DFT results

[PBE] LiMg6GaO8 (P4/mmm), [110] axis strained uniaxially by -2%: energy relative to the unstrained structure = 3.562 meV per atom, longitudinal stress in uniaxial tension (+) or compression (−) = -5.831 GPa
[Buckingham (force field)] titanium(IV) oxide (TiO2) (Pnma), +4.5% isotropic strain within the (010) plane (remark: doubtful: it relaxed to a cell whose proportions differ from the given one's by over 8%): energy relative to the unstrained structure = 44.49 meV per atom, avg. in-plane stress (+ = tension) = 8.263 GPa
[PBEsol] LiRuN (P63mc), +1.6% isotropic strain within the (0001) plane: energy relative to the unstrained structure = 8.596 meV per atom, avg. in-plane stress (+ = tension) = 6.929 GPa
[SevenNet-0 (machine-learned potential)] W3MoGeSi7 (I4mm), +1.5% isotropic strain within the (110) plane: energy relative to the unstrained structure = 5.361 meV per atom, avg. in-plane stress (+ = tension) = 4.068 GPa
[rigid-ion Morse (force field)] Ruddlesden-Popper distrontium titanate (I4/mmm), biaxially strained by +1.5% in the (100) plane, cell otherwise fixed: energy relative to the unstrained structure = 5.090 meV per atom, avg. in-plane stress (+ = tension) = 3.759 GPa
[PBE] In4SbBi3 (Pmma), +4.5% shear strain between [100] and [001] (remark: doubtful): energy relative to the unstrained structure = 3.274 meV per atom
[r2SCAN+D3(BJ)-ATM] In5PAs4 (I-4), -1% isotropic strain within the (001) plane: energy relative to the unstrained structure = 1.449 meV per atom, avg. in-plane stress (+ = tension) = -0.850 GPa
[SevenNet-l3i5 (machine-learned potential)] GeSi5N8 (I-4), biaxially strained by +1.6% in the (001) plane, cell otherwise fixed: energy relative to the unstrained structure = 8.372 meV per atom, avg. in-plane stress (+ = tension) = 8.073 GPa
[PBE] niobium monophosphide (NbP) (I41md), -1.6% isotropic strain within the (100) plane: energy relative to the unstrained structure = 7.736 meV per atom, avg. in-plane stress (+ = tension) = -4.778 GPa
[revTPSS] rock-salt PbSe (Fm-3m), +2% biaxial strain in the (001) plane: energy relative to the unstrained structure = 9.528 meV per atom, avg. in-plane stress (+ = tension) = 2.497 GPa
[MACE-MPA-0 (machine-learned potential)] FeCoNi2 (Pmm2), +1.2% isotropic strain within the (100) plane: energy relative to the unstrained structure = 2.276 meV per atom, avg. in-plane stress (+ = tension) = 2.631 GPa
[rev-vdW-DF2] PbSnO2 (P4mm), +2.4% isotropic strain within the (001) plane: energy relative to the unstrained structure = 8.442 meV per atom, avg. in-plane stress (+ = tension) = 2.986 GPa
[PBE] Cd2Hg3Se2Te3 (Imm2), -1.5% isotropic strain within the (001) plane: energy relative to the unstrained structure = 1.913 meV per atom, avg. in-plane stress (+ = tension) = -0.594 GPa
[PBEsol] tetragonal barium metatitanate (P4mm), [110] axis strained uniaxially by -1.2%: energy relative to the unstrained structure = 1.643 meV per atom, longitudinal stress in uniaxial tension (+) or compression (−) = -3.304 GPa
[PET-OMat-S+D3(BJ) (machine-learned potential)] Cu2SeSO8 (Amm2), -2% isotropic strain within the (001) plane: energy relative to the unstrained structure = 4.246 meV per atom, avg. in-plane stress (+ = tension) = -3.050 GPa
[LDA] CdCl2 (R-3m), -0.75% biaxial strain in the (0001) plane: energy relative to the unstrained structure = 0.581 meV per atom, avg. in-plane stress (+ = tension) = -0.533 GPa